[HISS] an O vacancy near the interface of SiO2 on the polar faces of 4H-SiC, 1.7 Å into the amorphous SiO2 from interface 2, the C face, (000-1), of 4H-SiC against SiO2, at a site bonded to 2 Si (remark: one site in one model; one charge is only metastable; the same calculation in HSE06 missed its lab check): E_t − E_v (-1/-2), 4H-SiC = 3.88 eV